crystal & space group & system & functional & remark & result \\
\hline
BaCaMg$_2$Zn$_2$ & Amm2 & - & DFT-PBE & - & density of states within about 0.4 eV of the Fermi energy 0.653 states/eV per atom \\
AlB$_3$N$_3$P & Cm & -1.5% uniaxial strain parallel to [001] & DFT (LDA) & - & density of states within about 0.4 eV of the Fermi energy 0.113 states/eV per atom; strain energy 2.173 meV atom⁻¹; axial stress under uniaxial loading (tensile positive) -4.915 GPa \\
ClInNaP & P2/m & at 3 gigapascals & r2SCAN+D3(BJ) & doubtful & density of states within about 0.4 eV of the Fermi energy 0.176 states/eV per atom \\
HfN$_6$Nb$_2$V$_3$ & P3m1 & +1% uniaxial strain parallel to [11$\bar{2}$0] & BLYP & - & density of states within about 0.4 eV of the Fermi energy 0.402 states/eV per atom \\
HfN$_4$NbTa$_2$ & P3m1 & ordered P3m1 structure with 20% unlike-atom pairs & DFT-PBE & - & density of states within about 0.4 eV of the Fermi energy 0.237 states/eV per atom \\
ordered PtTe$_{0.5}$Se$_{1.5}$ & P2/m & under biaxial strain of -1% in the (001) plane & PBE+D3(BJ) & doubtful: it relaxed to a cell whose proportions differ from the given one's by over 8% & density of states within about 0.4 eV of the Fermi energy 0.296 states/eV per atom; strain energy 2.406 meV atom⁻¹; mean in-plane stress σ$_∥$ (positive = tensile) -1.819 GPa \\
S$_8$SnTi$_2$Zr & C2/m & -1.5% uniaxial strain parallel to [100] & PBE+D3(BJ) & - & density of states within about 0.4 eV of the Fermi energy 0.160 states/eV per atom; strain energy 0.732 meV atom⁻¹; axial stress under uniaxial loading (tensile positive) -0.668 GPa \\
Mo$_2$S$_8$TaW & P3m1 & at the lattice parameters of TaWMo$_2$Se$_8$ & vdW-DF2 & doubtful & density of states within about 0.4 eV of the Fermi energy 0.199 states/eV per atom \\
CoCu$_5$Sn$_6$ & R$\bar{3}$ & (0001) biaxial strain, ε$_∥$ = +3%, ε$_⊥$ = 0 & AM05 & - & density of states within about 0.4 eV of the Fermi energy 0.517 states/eV per atom \\
spinel Co$_2$NiS$_4$ & - & +3% uniaxial strain parallel to [001] & DFT-PBEsol & - & density of states within about 0.4 eV of the Fermi energy 0.540 states/eV per atom; strain energy 6.846 meV atom⁻¹; axial stress under uniaxial loading (tensile positive) 5.297 GPa \\
La$_2$O$_9$Ti$_3$Y & P4/mmm & at the lattice parameters of La$_2$YAl$_3$O$_9$ & DFT (LDA) & - & density of states within about 0.4 eV of the Fermi energy 0.293 states/eV per atom \\
VNb2CN2 & C2/m & at 8 GPa & PBE+rVV10L & - & density of states within about 0.4 eV of the Fermi energy 0.506 states/eV per atom \\
Ba$_3$Mo$_2$O$_7$ & I4/mmm & under biaxial strain of -2% in the (110) plane & DFT-PBEsol & - & density of states within about 0.4 eV of the Fermi energy 0.351 states/eV per atom; strain energy 10.35 meV atom⁻¹; mean in-plane stress σ$_∥$ (positive = tensile) -5.872 GPa \\
Ge$_4$Si$_4$VW$_3$ & Imm2 & - & DFT-PBE & - & density of states within about 0.4 eV of the Fermi energy 0.288 states/eV per atom \\
S$_8$VW$_3$ & P$\bar{6}$m2 & under biaxial strain of -1.5% in the (0001) plane & DFT (LDA) & - & density of states within about 0.4 eV of the Fermi energy 0.206 states/eV per atom \\
CuIr$_2$S$_4$ & Fd$\bar{3}$m & at the lattice parameters of CuCo$_2$S$_4$ & DFT-PBE & doubtful & density of states within about 0.4 eV of the Fermi energy 0.428 states/eV per atom \\
Al$_4$C$_4$Zr & P$\bar{3}$m1 & -1% uniaxial strain parallel to [1$\bar{1}$00] & DFT-PBE & - & density of states within about 0.4 eV of the Fermi energy 0.119 states/eV per atom; strain energy 1.165 meV atom⁻¹; axial stress under uniaxial loading (tensile positive) -3.002 GPa \\
Ga$_3$In$_2$Sb$_6$Ti & Pmm2 & - & DFT-PBE & - & density of states within about 0.4 eV of the Fermi energy 0.292 states/eV per atom; spin polarization P close to the Fermi level 69.62 %; max. atomic spin moment m$_s$ 1.059 μ_B \\
Mo$_3$S$_8$V & Imm2 & [100], [001] shear strain component = +1.5% & r2SCAN+D3(BJ) & - & density of states within about 0.4 eV of the Fermi energy 0.226 states/eV per atom; strain energy 1.028 meV atom⁻¹; shear stress 1.249 GPa \\
ordered ZrS$_{1.5}$Te$_{0.5}$ & Pmn2$_1$ & - & SCAN & doubtful & density of states within about 0.4 eV of the Fermi energy 0.274 states/eV per atom \\
Cd5ZnO6 & P-6m2 & - & optB88-vdW & doubtful & density of states within about 0.4 eV of the Fermi energy 0.045 states/eV per atom \\
BrPSc$_2$ & Ima2 & at the lattice parameters of In$_2$PBr & DFT (LDA) & - & density of states within about 0.4 eV of the Fermi energy 0.970 states/eV per atom \\
HfSn3Se8 & Pm-3m & at 4 GPa & RPBE & - & density of states within about 0.4 eV of the Fermi energy 0.677 states/eV per atom \\
CaMgW2Se8 & I-4 & - & AM05 & - & density of states within about 0.4 eV of the Fermi energy 0.194 states/eV per atom \\
Co$_5$Fe$_6$Pt & Pmmm & - & DFT-PBEsol & - & density of states within about 0.4 eV of the Fermi energy 1.001 states/eV per atom; spin polarization P close to the Fermi level -68.80 %; max. atomic spin moment m$_s$ 2.745 μ_B \\
C$_2$Hf$_3$N$_6$Nb$_5$ & Amm2 & under biaxial strain of +2% in the (001) plane & LAK & - & density of states within about 0.4 eV of the Fermi energy 0.316 states/eV per atom \\
C$_5$PbSi$_5$Sn & Cm & at the lattice parameters of GeSi$_5$C$_5$Sn & DFT-PBE & doubtful & density of states within about 0.4 eV of the Fermi energy 0.163 states/eV per atom \\
CNbSiSn & P3m1 & - & DFT-PBE & - & density of states within about 0.4 eV of the Fermi energy 0.715 states/eV per atom \\
Al$_7$Co$_2$Cu$_3$Ru$_2$ & P4mm & at 12 gigapascals & DFT-PBE & - & density of states within about 0.4 eV of the Fermi energy 0.376 states/eV per atom; spin polarization P close to the Fermi level 0.29 % \\
ZrCo6Ge6 & P6/mmm & - & PBE+SOC & - & density of states within about 0.4 eV of the Fermi energy 0.681 states/eV per atom \\
ordered CuS$_{0.5}$Se$_{0.5}$ & P3m1 & under biaxial strain of -3% in the (100) plane & PBE+D3(BJ) & - & density of states within about 0.4 eV of the Fermi energy 0.338 states/eV per atom \\
CrN$_6$NbTi$_4$ & P$\bar{3}$m1 & - & LAK & - & density of states within about 0.4 eV of the Fermi energy 0.374 states/eV per atom; spin polarization P close to the Fermi level -1.67 %; max. atomic spin moment m$_s$ 2.537 μ_B \\